Simulation summary

trigonal LaMgNi2Ge2 (P-3m1)
functional: r2SCAN
modulus of elasticity in shear: 55 GPa
Young's modulus of elasticity: 139 GPa